## bare Ir(111), surface Ir atom (bonded to 9 Ir, and to Hf of the adsorbate; 0.1 Å above the adsorbate-free surface's top heavy atom; one of 2 alike) beside intact adsorbed HfCp(NMe2)3, coverage 0.98 per nm²
r2SCAN ΔSCF on r2SCAN+rVV10 geometries results
remark: its lab check passed, but had no case like this; partly dissociated, with a bond stretched by over 18%
Ir 4f7/2 core-level binding energy (CLBE, Fermi-level reference, aligned to one measured peak): 60.29 eV
Ir 4f7/2 chemical shift referenced to the substrate's own Ir 4f7/2 line: -0.52 eV
initial-state contribution to the Ir 4f7/2 core-level shift relative to the substrate peak: -0.64 eV
relaxation contribution to the Ir 4f7/2 chemical shift with respect to the substrate peak: 0.12 eV

## α-cristobalite SiO2(101) with 4.9 single silanols per nm², Ir atom (in C6H8Ir; bonded to 4 C, and to O of the surface) of the adsorbed product of the step O-H* + Ir(MeCp)(chd) → O-Ir(chd)* + MeCpH (chd = 1,3-cyclohexadiene), coverage 0.61 per nm²
r2SCAN ΔSCF on r2SCAN+rVV10 geometries results
remark: its lab check passed, but had no case like this; its calibration, in a metal, may not carry over; the product may have lower forms; less sure for a transition metal in a compound
BE(Ir 4f7/2) relative to E_vac of the surface prior to adsorption (single-line experimental calibration): 67.24 eV